In₄Al₄P₄SbAs₃ (Cm)
functional: DFT-PBE
remark: doubtful: it includes the strain energy of another functional's geometry
mixing enthalpy with respect to Pm InAlPAs and Pm InAlPSb: -1.448 meV/atom